Simulation summary

1. a-InGaZnO4 at a low density of 4.75 g/cm³, O atom (bonded to 1 Ga and 2 Zn at 1.78 to 2.01 Å), defect-free, melt-quenched sample 6: HSE06 on r²SCAN geometries (remark: such values missed their lab check; a learned potential made the glass) oxygen-17 quadrupolar coupling C_Q 5.00 MHz